First-principles data

compound	symmetry	method	result
ZrPt2O6	P-31m, no. 162	r2SCAN	modulus of the oxygen nuclear quadrupole coupling e²Qq/h 8.48 MHz; highest-frequency O NQR line 2.50 MHz
TaScLa2O7	Imma, no. 74	r2SCAN	modulus of the tantalum nuclear quadrupole coupling e²Qq/h 1967 MHz; highest-frequency Ta NQR line 415 MHz